compound  case  theory  remark  result
substrate-free ZrO₂ film 3 cation layers thick, cut parallel to the (101) plane of the tetragonal P42/nmc crystal  hkl in the 3.6 × 3.6 × 5.2 Å cell setting, 4 H₂O/45 Å² adsorbed on each face  one-shot HSE06 on r2SCAN+rVV10 orbitals and geometries  the same calculation in r2SCAN+rVV10 missed its lab check  surface energy (mean of both faces, relative to the crystal and free H2O at 0 K) -0.2 J/m²; energy change from the bare film (per H2O taken up, negative if favorable) -0.947 eV
substrate-free HfO₂ film 2 cation layers thick, cut parallel to the (101) plane of the tetragonal P42/nmc crystal  indexing cell: 3.6 × 3.6 × 5.2 Å, adsorbates: none  PBEsol on r2SCAN+rVV10 geometries  not checked against measurements  surface energy (mean of both faces) 1.2 J/m²; energy relative to the bulk monoclinic (P21/c) phase 956.5 meV per cation; energy of the crystal that it was cut from relative to the bulk monoclinic (P21/c) phase 134.8 meV per cation; magnitude of the difference between its faces' vacuum levels 0.00 eV